{"compound": "Ge2InLa2", "space_group": "P4/mbm", "method": "r2SCAN+rVV10", "bulk modulus K [GPa]": 64}
{"compound": "Ga8Sr3", "space_group": "Immm", "method": "r2SCAN meta-GGA", "bulk modulus K [GPa]": 51}
{"compound": "NTl2Y6", "space_group": "Fm-3m", "method": "r2SCAN meta-GGA", "bulk modulus K [GPa]": 64}
{"compound": "CaCdO8W2", "space_group": "I-4", "method": "r2SCAN meta-GGA", "bulk modulus K [GPa]": 95}
{"compound": "BiLi3O4", "space_group": "P2/c", "method": "r2SCAN meta-GGA", "bulk modulus K [GPa]": 85}
{"compound": "Al4NiSr", "space_group": "Pmma", "method": "r2SCAN meta-GGA", "bulk modulus K [GPa]": 59}
{"compound": "FeLaMnSi2", "space_group": "I-4m2", "method": "r2SCAN meta-GGA", "bulk modulus K [GPa]": 92}
{"compound": "CdGaTb", "space_group": "P-62m", "method": "r2SCAN meta-GGA", "bulk modulus K [GPa]": 76}